Calculated properties

formula, case, theory, remark, defect transition level (+2/0) above EV of ZnO [eV]
an O vacancy near the interface of amorphous Al2O3 on ZnO(11-20), "0.5 Å into the ZnO from interface 1, at a site bonded to 1 Al + 3 Zn", HISS, one site in one model; the same calculation in HSE06 missed its lab check, 2.74